Simulation summary

MS2 predicts that zinc-blende BeS [F-43m] (-3% uniaxial strain along [111]) has an E_strained − E_unstrained of 8.857 meV/atom and an axial stress under uniaxial loading (tensile positive) of -6.608 GPa. MACE-MPA-0 (machine-learned potential) predicts that rock-salt ScAs [Fm-3m] (-1.2% biaxial strain in the (001) plane) has an E_strained − E_unstrained of 4.022 meV/atom and a ⟨σ_∥⟩ (tension positive) of -2.688 GPa. WC predicts that antifluorite lithium oxide (applied [001]–[110] shear of +2.25%) has an E_strained − E_unstrained of 0.665 meV/atom and a shear stress component of 1.140 GPa. r2SCAN meta-GGA predicts that B2NAs [P-4m2] (-2% (001) biaxial strain) has an E_strained − E_unstrained of 11.56 meV/atom and a ⟨σ_∥⟩ (tension positive) of -9.817 GPa.